SOGGA gives BiBr6CsZn [P312, trigonal] a cell volume per atom of 38.4 Å3/atom.
MS-PBEl predicts that Se2SnTa [P-6m2, hexagonal] has a cell volume per atom of 23.6 Å3/atom.